As2 Fe1 [#58], C replacing As (CAs) | r²SCAN with HSE06 band edges (remark: further charges may be stable) | number of unpaired electrons (q = +2) 3 | number of unpaired electrons (q = -1) 0.00
O9 Pb3 Ti2 Zr1 [#25], Ti monovacancy (VTi) | r²SCAN with HSE06 band edges | number of unpaired electrons (q = +1) 1 | number of unpaired electrons (q = 0) 2 | number of unpaired electrons (q = -4) 0.00
Al2 Mg2 S5 [#164], Al monovacancy (VAl) | r²SCAN+rVV10 with HSE06 band edges (remark: further charges may be stable) | number of unpaired electrons (q = +1) 0.00 | number of unpaired electrons (q = 0) 1 | number of unpaired electrons (q = -1) 0.00 | number of unpaired electrons (q = -3) 0.00
B2 Ba4 N4 O1 [#64], Eu replacing Ba (EuBa), site 8f at 0 0.19 0.31 | r²SCAN with HSE06 band edges (remark: further charges may be stable) | number of unpaired electrons (q = +2) 5 | number of unpaired electrons (q = +1) 6 | number of unpaired electrons (q = 0) 7 | number of unpaired electrons (q = -1) 8
Cd1 Cu2 S3 Se1 Si1 [#8], Cr replacing Cu (CrCu) | r²SCAN with HSE06 band edges (remark: further charges may be stable) | number of unpaired electrons (q = +1) 4 | number of unpaired electrons (q = 0) 5
Ge1 In1 La1 S4 [#4], Sb replacing Ge (SbGe) | r²SCAN+rVV10 with HSE06 band edges | number of unpaired electrons (q = +1) 0.00 | number of unpaired electrons (q = 0) 1 | number of unpaired electrons (q = -1) 0.00
Ac1 F1 S1 [#129], Zr replacing Ac (ZrAc) | r²SCAN with HSE06 band edges (remark: further charges may be stable) | number of unpaired electrons (q = +1) 0.00 | number of unpaired electrons (q = 0) 1
Cu2 S2 Se2 Si1 Zn1 [#5], P replacing Si (PSi) | r²SCAN with HSE06 band edges | number of unpaired electrons (q = +1) 0.00 | number of unpaired electrons (q = 0) 1 | number of unpaired electrons (q = -1) 0.00
TmOI [P4/nmm], Se on I's site | r²SCAN+rVV10 with HSE06 band edges | number of unpaired electrons (q = +1) 0.00 | number of unpaired electrons (q = 0) 1 | number of unpaired electrons (q = -1) 0.00
Hg1 Mg3 S4 [#31], F replacing S (FS), site 2a at 0 0.18 0.63 | r²SCAN with HSE06 band edges | number of unpaired electrons (q = +1) 0.00 | number of unpaired electrons (q = 0) 1 | number of unpaired electrons (q = -1) 0.00
antifluorite Be2C, C self-interstitial (C_i) | r²SCAN with HSE06 band edges | number of unpaired electrons (q = +2) 0.00 | number of unpaired electrons (q = +1) 1 | number of unpaired electrons (q = 0) 0.00 | number of unpaired electrons (q = -1) 1
Ca1 Mg1 Se2 [#166], Ca monovacancy (VCa) | r²SCAN with HSE06 band edges | number of unpaired electrons (q = +2) 0.00 | number of unpaired electrons (q = -1) 1 | number of unpaired electrons (q = -2) 0.00